{"formula": "an O vacancy with 2 N in place of 2 O beside it near the interface of amorphous HfO2 on amorphous In2O3", "case": "2.0 Å into the amorphous HfO2 from interface 1", "xc": "HISS", "remark": "one site in one model; the defect moves or rebonds away from this site; a nearby site is lower; a lower state of another sort isn't counted; includes a wider rearrangement of the stack; an unsure charge correction; the same calculation in HSE06 missed its lab check", "(+6/+3) charge transition level above the VBM of amorphous In2O3 [eV]": 2.45}